Computed values

BP (boron monophosphide) (space group P-6m2, hexagonal), initial structure: P-6m2; PBE+D3(BJ); energy relative to the wurtzite structure: 470.9 meV/atom
rutile tungsten(IV) oxide, under biaxial strain of -1% in the (110) plane; optB88-vdW; density of states within about 0.2 eV of the Fermi level: 0.235 states/eV per atom
Ga3As2Sb (space group P3m1, trigonal), under biaxial strain of +2% in the (0001) plane; DFT-PBE; energy relative to the unstrained cell: 7.074 meV/atom; mean in-plane stress, positive in tension: 2.249 GPa
Cd3Hg3S5Se (space group P3m1, trigonal), under biaxial strain of -3% in the (0001) plane; DFT-r2SCAN; lattice constant a: 4.087 Å; lattice constant c: 21.18 Å; density: 6.386 g/cm³; mean distance to the nearest neighbour: 2.541 Å; shortest distance from S to its first shell of neighbours: 2.525 Å; longest distance from S to its first shell of neighbours: 2.554 Å